formula & case & method & remark & result \\
\hline
the aqueous cleavage of the Si-O bond of Si(OH)3-OPO(OH)2 (a cluster model of phosphosilicate glass) by water (helped by NH3) & 3 further explicit waters, etchant at 1 mol/L, associative path & r2SCAN-D4/SMD//B3LYP-D4 & this method missed its lab check & free energy of the pre-reaction complex with respect to the isolated reactants at 25 °C -73.3 kJ mol⁻¹; activation free energy ΔG‡ from the isolated reactants to TS1 at 25 °C (H transfer with formation of the Si-O bond) -25.5 kJ mol⁻¹; ΔG(INT) vs. separated reactants (adduct, 25 °C) -25.6 kJ mol⁻¹; Gibbs free energy of the product complex relative to the separated reactants at 25 °C -69.8 kJ mol⁻¹ \\
oxidation of the Ge–H bond in the SiGe cluster model GeH(SiH3)2–H by ClO⁻ in water & one-step oxidation pathway at c_etchant = 1 M, model with 3 additional explicit H₂O & LC-ωPBE-D3(BJ)/SMD//B3LYP-D4 & this method missed its lab check & free energy of the pre-reaction complex with respect to the isolated reactants at 25 °C 32.0 kJ mol⁻¹; Gibbs energy of the transition state relative to the separated reactants (Ge-O forms, H-O forms, Ge-H breaks and O-Cl breaks, 25 °C) 153.6 kJ/mol; Gibbs free energy of the product complex relative to the separated reactants at 25 °C -304.7 kJ mol⁻¹ \\
the aqueous oxidation of the Ge-Si bond of Ge(OH)2-Si on an edge of a ten-atom cage cut from silicon and capped with H, as on a (100) face, with Si elsewhere (a cluster model of SiGe) by peracetic acid & 3 further explicit waters, etchant at 1 mol/L, multistep oxidation & PBE0-D3(BJ)/SMD//B3LYP-D4 & this method missed its lab check & free energy of the pre-reaction complex with respect to the isolated reactants at 25 °C 7.3 kJ mol⁻¹; ΔG_TS1 relative to the sum of the isolated reactants (Si–O bond making, T = 25 °C) 91.4 kJ mol⁻¹; intermediate Gibbs free energy w.r.t. reactants at infinite separation (unbroken bond, 25 °C) 72.3 kJ mol⁻¹; Gibbs energy of the second transition state relative to the separated reactants (Ge-O forms, Ge-Si breaks and O-O breaks, 25 °C) 77.2 kJ/mol; Gibbs free energy of the product complex relative to the separated reactants at 25 °C -408.9 kJ mol⁻¹ \\
Ge-O bond cleavage in Ge(SiH3)3-OH by OH⁻(aq), with Ge(SiH3)3-OH as a model cluster for SiGe & 3 additional explicit water molecules, 1 M etchant, associative mechanism & ωB97M-V/C-PCM//B3LYP-D4 & this method missed its lab check & free energy of the pre-reaction complex with respect to the isolated reactants at 25 °C 9.1 kJ mol⁻¹; activation free energy ΔG‡ from the isolated reactants to TS1 at 25 °C (H transfer with formation of the Ge-O bond) 28.3 kJ mol⁻¹; ΔG(INT) vs. separated reactants (adduct, 25 °C) 23.9 kJ mol⁻¹; ΔG_TS2 (Ge-O breaking + H transfer, T = 25 °C, relative to the free reactants) 27.1 kJ mol⁻¹; Gibbs free energy of the product complex relative to the separated reactants at 25 °C 7.8 kJ mol⁻¹ \\
Al–P bond cleavage in Al(OH)2(H2O)-PH2 (a cluster model of AlP) by HCl in aqueous solution & 3 more waters included explicitly, 1 mol dm⁻³ etchant with its components already associated, metal first takes up the new ligand & PBE0-D3(BJ)/SMD//B3LYP-D4 & this method missed its lab check; includes the metal's uptake of water; the metal may hold too few waters & free energy of the pre-reaction complex with respect to the isolated reactants at 25 °C -30.7 kJ mol⁻¹; ΔG_TS1 relative to the sum of the isolated reactants (Al–Cl bond making, T = 25 °C) -5.6 kJ mol⁻¹; Gibbs energy change at 25 °C from the separated reactants to the first intermediate (bond uncleaved, metal bearing a new group other than water) -36.4 kJ mol⁻¹; G_rel of the 2nd TS (H transfer, 25 °C, reference: reactants at infinite separation) 0.0 kJ mol⁻¹; G_rel of intermediate 2 after coordination of a new non-water ligand to the metal and before bond cleavage (25 °C, reference: separated reactants) -62.7 kJ mol⁻¹; Gibbs free energy of the product complex relative to the separated reactants at 25 °C -94.9 kJ mol⁻¹ \\
HF2⁻-induced splitting of the Al–O bond in a water-solvated aluminum silicate cluster (Al(OH)2(H2O)-OSi(OH)3) & 3 additional explicit water molecules, 1 M etchant, pathway in which the metal first binds the incoming group & ωB97M-V/C-PCM//B3LYP-D4 & this method missed its lab check; includes the metal's uptake of water; the metal may hold too few waters; forms with a further bridge, which can be much lower, were left out & free energy of the pre-reaction complex with respect to the isolated reactants at 25 °C -21.7 kJ mol⁻¹ \\
aqueous cleavage of the Si-Si bond of SiHF-Si on an edge of a ten-atom silicon cage capped with H, as on a (100) face (a cluster model of silicon), by HF with H3O⁺ & 1 M pre-complexed etchant, +3 explicit H2O, associative route & LC-ωPBE-D3(BJ)/SMD//B3LYP-D4 & this method missed its lab check & free energy of the pre-reaction complex with respect to the isolated reactants at 25 °C 28.8 kJ mol⁻¹; ΔG(INT) vs. separated reactants (adduct, 25 °C) 47.8 kJ mol⁻¹; free energy of the second transition state (Si–Si bond breaking, 2 hydrogen transfers) with respect to the isolated reactants at 25 °C 118.9 kJ mol⁻¹; Gibbs free energy of the product complex relative to the separated reactants at 25 °C -49.4 kJ mol⁻¹ \\
aqueous cleavage of the Si-O bond of Si(OH)-O at a corner of the cube Si8O12, whose other corners bear H (a cluster model of SiO2) by acid hydrolysis with H3O⁺ & 3 additional explicit water molecules, 1 M etchant, associative mechanism & ωB97M-V/SMD//B3LYP-D4 & this method missed its lab check; probably too high, as the hydronium must stay beside the bond & free energy of the pre-reaction complex with respect to the isolated reactants at 25 °C 39.2 kJ mol⁻¹; activation free energy ΔG‡ from the isolated reactants to TS1 at 25 °C (H transfer with formation of the Si-O bond) 81.8 kJ mol⁻¹; Gibbs free energy at 25 °C of adduct intermediate Int1 referenced to the infinitely separated reactants 81.8 kJ mol⁻¹; ΔG(IM2) relative to isolated reactants (adduct, T = 25 °C) 96.5 kJ mol⁻¹; G(TS3, Si-O breaking) − ΣG(isolated reactants) at 25 °C 98.2 kJ mol⁻¹; Gibbs free energy of the product complex relative to the separated reactants at 25 °C 48.3 kJ mol⁻¹ \\
acidic Si–O hydrolysis (cluster: Si(OSiH3)2(OH)-OH, model for: SiO2, etchant: aq. H3O⁺) & 3 additional explicit water molecules, 1 M etchant, associative mechanism & r2SCAN-D4/SMD//B3LYP-D4 & this method missed its lab check; probably too high, as the hydronium must stay beside the bond & free energy of the pre-reaction complex with respect to the isolated reactants at 25 °C 29.8 kJ mol⁻¹; ΔG_TS1 relative to the sum of the isolated reactants (Si–O bond making, T = 25 °C) 73.1 kJ mol⁻¹; ΔG(INT) vs. separated reactants (adduct, 25 °C) 66.6 kJ mol⁻¹; ΔG_TS2 relative to the free reactants (Si-O breaking, T = 25 °C) 70.8 kJ mol⁻¹; Gibbs free energy of the product complex relative to the separated reactants at 25 °C 30.5 kJ mol⁻¹ \\
the aqueous cleavage of the Ge-Ge bond of GeH2(GeH3)-GeH3 (a cluster model of germanium) by F⁻ & no further explicit waters, etchant at 1 mol/L, direct path with no adduct & ωB97M-V/SMD//B3LYP-D4 & this method missed its lab check; with so few waters the separated reactants lie too high, so the etchant seems too reactive & free energy of the pre-reaction complex with respect to the isolated reactants at 25 °C 16.5 kJ mol⁻¹; Gibbs free energy of the product complex relative to the separated reactants at 25 °C 55.1 kJ mol⁻¹ \\
OH⁻-induced Ge–O bond breaking in the oxidized-SiGe model compound Ge(OH)3-OSiH3 in water & associative path, 1 extra explicit water, 1 M etchant & ωB97M-V/SMD//B3LYP-D4 & this method missed its lab check; with so few waters the separated reactants lie too high, so the etchant seems too reactive & free energy of the pre-reaction complex with respect to the isolated reactants at 25 °C -27.3 kJ mol⁻¹; free energy of TS1 with respect to the isolated reactants at 25 °C (Ge–O formation with 2 H transfers) 2.4 kJ mol⁻¹; ΔG(INT) vs. separated reactants (adduct, 25 °C) -54.4 kJ mol⁻¹; ΔG_TS2 relative to the free reactants (Ge-O breaking, T = 25 °C) -21.6 kJ mol⁻¹; Gibbs free energy of the product complex relative to the separated reactants at 25 °C -33.2 kJ mol⁻¹ \\
bond-breaking attack by two HF on the Si–C bond of the low-k SiOCH model cluster Si(OH)F2–CH3 in water & 1 M pre-complexed etchant, +3 explicit H2O, associative route & ωB97M-V/SMD//B3LYP-D4 & this method missed its lab check & free energy of the pre-reaction complex with respect to the isolated reactants at 25 °C 30.6 kJ mol⁻¹; ΔG(INT) vs. separated reactants (adduct, 25 °C) 43.1 kJ mol⁻¹; ΔG(25 °C) for separated reactants → TS2 (3 H transfers accompanying Si–C cleavage) 136.9 kJ mol⁻¹; Gibbs free energy of the product complex relative to the separated reactants at 25 °C -90.6 kJ mol⁻¹ \\
aqueous reaction between the OH⁻ anion and SiH(SiH3)(OH)-H (a cluster analogue of silicon) that breaks the Si–H bond & 3 additional explicit water molecules, 1 M etchant, associative mechanism & r2SCAN-D4/SMD//B3LYP-D4 & this method missed its lab check & free energy of the pre-reaction complex with respect to the isolated reactants at 25 °C -19.4 kJ mol⁻¹; ΔG_TS1 relative to the sum of the isolated reactants (Si–O bond making, T = 25 °C) 34.2 kJ mol⁻¹; Gibbs free energy at 25 °C of adduct intermediate Int1 referenced to the infinitely separated reactants 15.4 kJ mol⁻¹; ΔG_TS2 relative to the free reactants (Si-H breaking, T = 25 °C) 28.8 kJ mol⁻¹; Gibbs free energy change at 25 °C from the separated reactants to the second intermediate, with the bond broken and a new group bonded to the central atom 2.2 kJ mol⁻¹; Gibbs free energy of the product complex relative to the separated reactants at 25 °C -91.1 kJ mol⁻¹ \\
aqueous Si-Cl bond hydrolysis in the halogen-etched Si model cluster Si(SiH3)3-Cl & associative reaction in pure water with 2 more waters included explicitly & LC-ωPBE-D3(BJ)/SMD//B3LYP-D4 & this method missed its lab check & free energy of the pre-reaction complex with respect to the isolated reactants at 25 °C 25.2 kJ mol⁻¹; ΔG(INT) vs. separated reactants (adduct, 25 °C) 21.2 kJ mol⁻¹; ΔG_TS2 (Si-Cl breaking + H transfer, T = 25 °C, relative to the free reactants) 33.1 kJ mol⁻¹; Gibbs free energy of the product complex relative to the separated reactants at 25 °C 26.8 kJ mol⁻¹ \\
the aqueous cleavage of the Ge-O bond of Ge(GeH3)(OH)2-OGeH3 (a cluster model of germanium's native oxide) by HF & 3 further explicit waters, etchant at 1 mol/L, associative path & LC-ωPBE-D3(BJ)/SMD//B3LYP-D4 & this method missed its lab check & free energy of the pre-reaction complex with respect to the isolated reactants at 25 °C 20.7 kJ mol⁻¹; ΔG_TS1 relative to the sum of the isolated reactants (Ge–F bond making, T = 25 °C) 58.1 kJ mol⁻¹; Gibbs free energy at 25 °C of adduct intermediate Int1 referenced to the infinitely separated reactants 24.4 kJ mol⁻¹; ΔG(IM2) relative to isolated reactants (adduct, T = 25 °C) 54.9 kJ mol⁻¹; Gibbs free energy of the third intermediate (adduct) relative to the separated reactants at 25 °C 23.9 kJ mol⁻¹; free energy of the Ge–O bond-breaking transition state TS4 relative to the isolated reactants at 25 °C 25.6 kJ mol⁻¹ \\
aqueous In(OH)2(H2O)-AsH2 + OH⁻ reaction (In–As cleavage, InAs cluster model) & 6 extra explicit H2O, [etchant] = 1 M, hydrolysis pathway & PBE0-D3(BJ)/SMD//B3LYP-D4 & this method missed its lab check; includes the metal's uptake of water; the metal may hold too few waters & free energy of the pre-reaction complex with respect to the isolated reactants at 25 °C -49.1 kJ mol⁻¹; G_rel(TS1), separated-reactant reference, In–As cleavage, 25 °C 59.6 kJ mol⁻¹; ΔG_INT relative to infinitely separated reactants (bond cleaved, no new group besides water bound to the metal), 25 °C 48.0 kJ mol⁻¹; G_rel of the 2nd TS (H transfer, 25 °C, reference: reactants at infinite separation) 56.0 kJ mol⁻¹; Gibbs free energy of the product complex relative to the separated reactants at 25 °C 8.7 kJ mol⁻¹ \\